First-principles data

Q: What does DFT-HSE06 give for marcasite-type FeSe2 (space group Pnnm) (at 4 GPa)?
A: The computed band gap is 1.63 eV.
In experiments on FeSe2 (Pnnm) at ambient pressure, the band gap is 0.9 eV.